GGA-PBEsol run on rhombohedral scandium oxide (Sc3O) (R-3c, No. 167) finished: ρ(300 K) = 69.1 μΩ-cm
r2SCAN meta-GGA run on IrNiGe (P4/nmm) finished: ρ(300 K) = 68.4 μΩ-cm
GGA-PBEsol run on tetragonal La-Ni-Al compound LaNiAl (P4/nmm, No. 129) finished: ρ(300 K) = 49.9 μΩ-cm
r2SCAN meta-GGA run on tetragonal PdLaGeC (P4/nmm, No. 129) finished: ρ(300 K) = 46.6 μΩ-cm
GGA-PBEsol run on BaMgAl3 (I-4m2) finished: ρ(300 K) = 21.9 μΩ-cm
GGA-PBEsol run on orthorhombic SnTi3 finished: ρ(300 K) = 87.2 μΩ-cm
r2SCAN meta-GGA run on hcp zinc metal, initial space group Cmcm finished: ρ(300 K) = 6.2 μΩ-cm; vs measured: resistivity 6 μΩ cm (hexagonal, 298 K)
GGA-PBEsol run on tetragonal Zr-Ni-Sn compound Zr4NiSn (I422, No. 97), at the lattice parameters of Zr4NiGe finished: ρ(300 K) = 97.7 μΩ-cm